With ωB97M-V//ωB97X-D3(BJ), we obtain for gaseous Sn(Me-amd)2 (name: bis(N,N'-dimethylacetamidinato)tin) an energy change of the cation on relaxation from the neutral geometry of -0.62 eV.
Calculations on gaseous SnH3(hmds) (name: (bis(trimethylsilyl)amido)trihydridotin) with ωB97M-V//ωB97X-D3(BJ) yield an energy change of the cation on relaxation from the neutral geometry of -0.58 eV.